a-InGaZnO<sub>4</sub> cooled at a rate of 270 × 10¹² K/s, Ga atom (bonded to 4 O; 3.86 Å from the defect) at interstitial H (charge -1; as H on metal; nearest metals In at 1.8 Å, In at 1.9 Å, In at 2.6 Å, Zn at 3.2 Å and In at 3.6 Å) / LAK on r²SCAN geometries (remark: such values missed their lab check; a learned potential made the glass; usually not the lowest form at this charge; the sign means little, as η is near 1) / ⁷¹Ga C_Q -14.4 MHz
vacuum-separated HfO<sub>2</sub> (101) slab containing 5 cation planes and constructed from the tetragonal structure (space group P42/nmc), planes indexed using lattice constants 3.6, 3.6, 5.2 Å, after adsorption of 1 H<sub>2</sub>O on each face of the 45 Å² cell / one-shot HSE06 on r²SCAN+rVV10 orbitals and geometries (remark: not checked against measurements; sensitive to the arrangement of H) / change in ionization potential relative to the bare film (from the bulk VBM, averaged over both surfaces) -0.44 eV
tantalum nitride (space group P-6m2), freestanding 1.88-nm-thick (0001)-oriented thin film, 13 atomic planes, both outermost planes Ta, [1-100] transport at 300 K / RPBE on rescaled r²SCAN geometries (remark: not checked against measurements; functionals differ widely on its moments) / ballistic conductance per unit width at E − E<sub>F</sub> = -0.2 eV 11.4 G₀/nm / ballistic conductance per unit width at E − E<sub>F</sub> = -0.1 eV 10.6 G₀/nm / ballistic conductance per unit width at E − E<sub>F</sub> = +0.1 eV 7.26 G₀/nm / ballistic conductance per unit width at E − E<sub>F</sub> = +0.2 eV 5.67 G₀/nm
the reaction cyclo[CCH(O)CH2CH2CCHCH2CH2]* → cyclo[CCH(O)CH2CH2CCHCH2CH]* + H* on Ir(111) / harmonic transition-state theory on optB88-vdW//rev-vdW-DF2 (remark: the same calculation in rev-vdW-DF2 missed its lab check on barriers) / 200 °C forward rate constant, log10(k/s⁻¹) 11.3 / 300 °C forward rate constant, log10(k/s⁻¹) 11.6 / 400 °C forward rate constant, log10(k/s⁻¹) 11.9 / log10 of the site-normalized backward rate constant in s⁻¹ at unit coverages, 300 °C 5.6
adsorbate-free Al(111), C atom (bonded to 2 H, C and Zn; one of 2 alike) of intact adsorbed ZnEt2, surface coverage 0.91 nm⁻² / r²SCAN ΔSCF on r²SCAN+rVV10 geometries (remark: not checked against measurements; at best metastable, as a reacted form is lower) / core-level C 1s binding-energy shift (relative to C bonded to 2 H, C and Zn in gaseous ZnEt2, after adding the adsorbate-free surface's work function) -2.23 eV / initial-state part of the C 1s shift (relative to C bonded to 2 H, C and Zn in gaseous ZnEt2, after adding the adsorbate-free surface's work function) 0.38 eV / final-state (screening) part of the C 1s shift (relative to C bonded to 2 H, C and Zn in gaseous ZnEt2, after adding the adsorbate-free surface's work function) -2.61 eV
gas-phase reaction Hf(MeCp)(OH)3 → Hf(MeCp)(OH)2 + OH / PBE0-D3(BJ) / Hf-O bond length to the leaving ligand in the reactant 1.963 Å / total Mayer-Wiberg bond order to the leaving ligand 0.93 / relaxed force constant of the bond that breaks 293 N/m / q<sub>Bader</sub>(leaving ligand) in the reactant -0.68 e / electronic bond dissociation energy without fragment relaxation 543 kJ/mol
gas-phase dissociation TaPhF4⁻ → TaPhF3 + F⁻ / ωB97M-V//ωB97X-D3(BJ) (remark: not checked against measurements) / dissociation energy D_0 4.00 eV
the reaction CH3C(CH2)C(CH2)(CH3)O* → dmbd* + O* on Ru(10-11), dmbd: 2,3-dimethylbutadiene / harmonic transition-state theory on RPBE//rev-vdW-DF2 / 200 °C forward rate constant, log10(k/s⁻¹) 8.0 / 300 °C forward rate constant, log10(k/s⁻¹) 8.9 / 400 °C forward rate constant, log10(k/s⁻¹) 9.6 / log10 of the site-normalized backward rate constant in s⁻¹ at unit coverages, 300 °C -2.6
P on S's site in free-standing monolayer 1T-HfS2 / HSE (remark: not checked against measurements) / formation energy when neutral (from black P and α-S) 3.12 eV
bare Mo(110) substrate, ordered monolayer of the carboxylic acid C9H18O2 (R-COOH → RCOO* + ½ H2, R = octyl), coverage 4.77 molecules nm⁻², 1 per surface cell / optB88-vdW on rev-vdW-DF2 geometries (remark: not checked against measurements; noisy by about 0.05 eV) / φ (uncoated substrate) 4.84 eV
non-crystalline In–Ga–Zn oxide with [In]:[Ga]:[Zn] = 4:2:3, In atom (bonded to 6 O at 2.12 to 2.22 Å), defect-free, melt-quenched sample 6 / LAK on r²SCAN geometries (remark: such values missed their lab check, which had only other elements; a learned potential made the glass) / ¹¹⁵In nuclear quadrupole coupling constant (C_Q) 109 MHz
electron-induced heterolytic cleavage CH<sub>2</sub>FCHF → CH<sub>2</sub>FCH⁺ + F⁻ with isomerization of the cation in the gas phase, parent molecule: 1,2-difluoroethyl radical / PBE0-D3(BJ)//ωB97X-D3(BJ) (remark: not checked against measurements) / thermodynamic threshold energy at 0 K 8.92 eV